{"formula": "aqueous [WO2(C2H3O2)2(OH)2]²⁻", "case": "octahedral, singlet, ligand bound by 2 carboxyl O; ligand, in any protonation state: acetate", "xc": "B3LYP-D4/C-PCM with 12 explicit outer waters", "mean coordination bond length ⟨W–O(carboxyl)⟩ [angstrom]": 2.245, "average W–O(oxo) bond length [angstrom]": 1.752, "average W–OH bond length [angstrom]": 1.955, "no. of H-bonds donated to outer H₂O": 0.00, "number of H-bonds accepted from outer-shell waters": 10}